Within MACE-MPA-0 (machine-learned potential), ZrPd2Co [P4/mmm, no. 123] is found to have a lowest optical phonon at the zone centre (negative if imaginary) of 131.0 cm⁻¹. La3Al2In4 [C2/m, no. 12] was studied in HSEsol, where its calculated band gap equals 0.00 eV. Cd3Mg2STe4 [Cm, no. 8] was studied in hybrid DFT (HSE06) (remark: doubtful: the result may have an error that comes from the set-up or the analysis), where its mean distance from the Mg site to its first shell of neighbours equals 2.716 Å. TiCu2Ga5 [I4/mmm, no. 139] (under biaxial strain of +1% in the (001) plane) was studied in optB88-vdW, where its density of states within about 0.2 eV of the Fermi level equals 0.340 states/eV per atom. Sb4TeSe3Cl4 [P3m1, no. 156] (under biaxial strain of -2.4% in the (0001) plane) was studied in rVV10, where its calculated band gap equals 0.83 eV. Within DFT (PBEsol), MgY2 [I4/mmm, no. 139] (under biaxial strain of +2.25% in the (100) plane) is found to have a density of states within about 0.2 eV of the Fermi level of 1.541 states/eV per atom, a mean Fermi velocity of 1.966 10⁵ m/s, an energy relative to the unstrained cell of 5.970 meV/atom and a mean in-plane stress, positive in tension of 1.331 GPa. Within r2SCAN0, MgCdS2 [P4/mmm] (at 12 GPa) is found to have a volume of 17.0 Å³/atom. Within PET-OMAD-S (machine-learned potential), CaLi2Al [P6_3/mmc, no. 194] is found to have a shear modulus (Hill average) of 14.35 GPa, a Young's modulus (Hill average) of 35.91 GPa, an elastic constant C11 of 55.94 GPa, an elastic constant C12 of 19.13 GPa, an elastic constant C13 of 13.52 GPa and an elastic constant C33 of 27.55 GPa.